Calculated properties

Calculations on monoclinic Cu4TiTeS3 (Cm) with HSE06 hybrid DFT yield an average distance from S to its 5 nearest neighbors of 2.348 Å and an average distance from Te to its 5 nearest neighbors of 2.605 Å. Calculations on orthorhombic Zr3SeS (Cmcm) with r²SCAN+D3(BJ) yield an average distance from S to its 5 nearest neighbors of 2.650 Å. Calculations on La8Se3S9 (Pm) with HSE06 hybrid DFT yield an average distance from S to its 5 nearest neighbors of 2.994 Å and an average distance from Se to its 5 nearest neighbors of 3.062 Å. Calculations on monoclinic Ba2Ag5BiSe5S (Cm) with r2SCAN meta-GGA yield an average distance from S to its 5 nearest neighbors of 3.018 Å and an average distance from Se to its 5 nearest neighbors of 2.856 Å.